{"compound": "P63mc Ru7B3(11-20) on Pmc21 ScAlN2(010) [wurtzite (10-10)]", "method": "r²SCAN+rVV10", "remark": "this method failed a lab check: work of separation", "separation work [J/m²]": 3.00}
{"compound": "bilayer with MoxW1−xTe2 (x = 0.25) on top of PtSTe", "method": "r²SCAN+rVV10 with HSE06 band edges", "remark": "this method failed a lab check: barrier for holes", "band offset VBM(bottom layer) − VBM(top layer) [eV]": -0.0852}
{"compound": "InO", "space_group": "I4/mmm", "method": "DFT-r2SCAN", "incompressibility [GPa]": 96}
{"compound": "triclinic MnFe4Ga intermetallic", "space_group": "No. 2", "method": "DFT-r2SCAN", "highest magnetic moment on any atom [μ_B]": 3.43, "magnetic polarization J [T]": 2.15, "magnitude of the spin polarisation of the Fermi-level density of states [%]": 42, "ferromagnetic stabilization energy relative to the lowest competing magnetic order [meV per magnetic atom]": 59}
{"compound": "monoclinic ordered Hf0.75Zr0.25O2", "space_group": "No. 3", "method": "DFT-HSE06", "calculated electronic band gap [eV]": 6.24}
{"compound": "film of cubic K2Se (111) on tetragonal BaTe3 (101)", "method": "r²SCAN+rVV10 with HSE06 band edges", "band offset VBM(film) − VBM(substrate) [eV]": -0.429, "band offset CBM(film) − CBM(substrate) [eV]": 1.15}
{"compound": "orthorhombic IrGe (001) on a cubic Sr3SnO (100) substrate", "method": "r²SCAN+rVV10", "separation work [J/m²]": 2.05, "closest atomic contact across the interface [Å]": 1.94, "contact potential difference [eV]": 1.80}
{"compound": "fcc Au (100) on an orthorhombic Na2PtO2 (010) substrate, lattice match 2", "method": "r²SCAN+rVV10", "remark": "this method failed a lab check: work of separation", "separation work [J/m²]": 1.25}